Within DFT-r2SCAN, one impact of a neutral 15 eV Ar atom on p(2×2) buckled-dimer model of the bare Si0.5Ge0.5(100) surface (incident along the normal, aimed at a point 0.1 Å from the highest atom, which is Ge, on a line that passes 0.09 Å from Ge at the top and 1.84 Å from Ge 1.7 Å below the top, slab at 0 K) (remark: not checked against measurements; the slab is thin for this impact; not converged with the k-mesh; one trajectory, not a mean) is found to have an E_final − E_initial (relaxed slab + outgoing species at rest vs. untouched slab + free projectile) of 3.93 eV.
One impact of a neutral 25 eV He atom on chlorine-terminated silicon (100) in the 2×1 reconstruction (one Cl at each end of every dimer) (incident along the surface normal, aim point 0.1 Å from the topmost Si, trajectory 0.75 Å from Cl (1.9 Å above the top) and 0.10 Å from a top Si, T = 0 K) was studied in PBEsol on r²SCAN geometries (remark: not checked against measurements; one trajectory, not a mean), where its E_final − E_initial (relaxed slab + outgoing species at rest vs. untouched slab + free projectile) equals 3.59 eV.